{"formula": "Ti2Ir2Sn intermetallic", "sg": "P4/mbm", "case": "neutral V_Ti, simulation box of 30 atoms", "xc": "r2SCAN+SOC", "density of states within about 0.4 eV of the Fermi level [states/eV per atom]": 0.526}
{"formula": "Y2Cd2AlGa", "sg": "Amm2", "xc": "PBEsol", "density of states within about 0.4 eV of the Fermi level [states/eV per atom]": 0.592, "energy of mixing from YCdAl and YCdGa in the P63/mmc structure [meV/atom]": 1.947}
{"formula": "MnFe2Al intermetallic", "sg": "I4/mmm", "case": "Mg_Mn, 1 out of 8", "xc": "r2SCAN", "remark": "doubtful", "net spin moment of the cell [μB]": 0.969, "largest spin moment on one atom [μB]": 2.871}
{"formula": "MgScZrIr", "sg": "F-43m", "xc": "PBEsol", "lowest optical phonon at the zone centre (negative if imaginary) [cm⁻¹]": 94.96}
{"formula": "francium potassium iodide FrKI2", "sg": "R-3m", "case": "(10-10) slab, 9.0 Å thin film", "xc": "TM", "calculated band gap [eV]": 2.60}
{"formula": "Ni3AsS", "case": "slab model of the (010) surface, ca. 13 Å thick, in the ordered crystal's own setting, outermost S sites occupied by O", "xc": "HSE06", "density of states within about 0.2 eV of the Fermi level [states/eV per atom]": 0.429}
{"formula": "niobium nickel indium carbide Nb4NiInC2", "sg": "P-6m2", "case": "(11-20) slab, 6.2 Å thin film", "xc": "r2SCAN+rVV10", "density of states within about 0.2 eV of the Fermi level [states/eV per atom]": 0.622}
{"formula": "Pt5Ag6 intermetallic", "sg": "C2/m", "case": "(100) slab, 9.1 Å thin film", "xc": "HSE12", "remark": "doubtful", "work function [eV]": 5.23}
{"formula": "TaSn2 intermetallic", "sg": "P6222", "case": "(11-20) slab, 3.6 Å thin film", "xc": "HSE06", "density of states within about 0.2 eV of the Fermi level [states/eV per atom]": 0.334}
{"formula": "Na3Ba3PBi2", "sg": "P-62m", "case": "(10-10) slab, 14.5 Å thin film", "xc": "PBEsol", "calculated smallest direct gap [eV]": 0.290}
{"formula": "magnesium lanthanum germanide Mg6La2Ge3", "sg": "P-62m", "case": "(10-10) slab, 21.3 Å thin film", "xc": "r2SCAN+SOC", "remark": "doubtful: it includes the strain energy of another functional's geometry", "surface energy [J/m²]": 1.02}
{"formula": "Mg2Au2Ag", "sg": "P4/mbm", "case": "(100) surface, 11.2 Å film", "xc": "r2SCAN+SOC", "remark": "doubtful: it includes the strain energy of another functional's geometry", "surface energy [J/m²]": 1.20}